Computed values

With r2SCAN with semicore states, we obtain for a Ga atom (bonded to 4 O at 1.83 to 1.87 Å) in amorphous InGaZnO4 of low density (5.53 g/cm³) (defect-free, quenched sample 1) (remark: such values missed their lab check; a learned potential made the glass) a ⁷¹Ga C_Q of -14.0 MHz.